According to r2SCAN, hexagonal Sc$_{3}$Ni$_{2}$Zn$_{3}$ (space group P-62m, No. 189) has a ⟨V$_{Bader}$⟩(Sc) of 11.2 Å3, a ⟨V$_{Bader}$⟩(Ni) of 19.1 Å3 and a ⟨V$_{Bader}$⟩(Zn) of 20.0 Å3.
At the r2SCAN level, monoclinic Y$_{8}$CuAl$_{2}$ (space group C2/m, No. 12) shows a ρλ along the worst axis of 44.7 ×10⁻¹⁶ Ω m² and a spin polarization of the current of -19 %.
According to r2SCAN, monoclinic CsBiGeO$_{4}$ (space group P2$_{1}$/m, No. 11) has a per-atom electron population of the occupied Ge(4s) states of 0.6, a Ge 4s-band center vs. VBM (occupied states) of -6.48 eV, a per-atom electron population of the occupied Ge(4p) states of 1.0, a Ge 4p-band center vs. VBM (occupied states) of -3.72 eV, a per-atom electron population of the occupied O(2p) states of 5.0 and an O 2p-band center vs. VBM (occupied states) of -2.10 eV.
At the r2SCAN level, orthorhombic Mg$_{3}$Ga$_{13}$ (space group Amm2, No. 38) shows an ε$_{2}$^inter(3 eV) of 6.8 and an ε$_{2}$^inter(5 eV) of 1.3.
According to r2SCAN, monoclinic Ca$_{3}$Si$_{2}$As$_{4}$ (space group C2/c, No. 15) has a per-atom electron population of the occupied Si(3p) states of 2.5, a per-atom electron population of the occupied As(4s) states of 1.7, an As 4s-band center vs. VBM (occupied states) of -10.07 eV, a per-atom electron population of the occupied As(4p) states of 4.4 and an As 4p-band center vs. VBM (occupied states) of -1.95 eV.
According to r2SCAN, tetragonal LaScRh (space group P4/nmm, No. 129) has an average Bader charge of La of 1.01 e, an average Bader charge of Sc of 1.39 e and an average Bader charge of Rh of -2.41 e.
According to HSE06, FeH2Cl2 (space group Cccm) has a computed E$_{g}$ of 3.58 eV.
According to r2SCAN, cubic LaPd$_{3}$Se$_{4}$ (space group Pm-3n, No. 223) has a barycentre of the filled part of the Se 4p band referenced to the Fermi energy of -3.67 eV.